| compound | case | method | remark | result |
|---|---|---|---|---|
| nitrogen substituting for oxygen near the interface of amorphous Al2O3 on amorphous InGa3Zn2O8 | within a-Al2O3, 0.7 Å beyond interface 1, first shell of 3 Al | hybrid DFT (HSE06) | one site in one model; this method missed its lab check | transition level above valence band of amorphous InGa3Zn2O8 (0/-1) 2.13 eV; transition level below conduction band of amorphous InGa3Zn2O8 (0/-1) 0.73 eV; transition level above valence band of amorphous Al2O3 (0/-1) 1.86 eV; transition level below conduction band of amorphous Al2O3 (0/-1) 3.58 eV |
| oxygen vacancy with incorporated sulfur near the interface between amorphous HfO2 and the amorphous InGa3Zn2O8 beneath it | a-InGa3Zn2O8 side of interface 1, d = 0.7 Å | DFT (r2SCAN) | one site in one model; a metastable level in HSE06; the glass itself may hold the carrier; includes a wider rearrangement of the stack; the same calculation in HSE06 missed its lab check | transition level above valence band of amorphous InGa3Zn2O8 (+5/+4) 1.22 eV |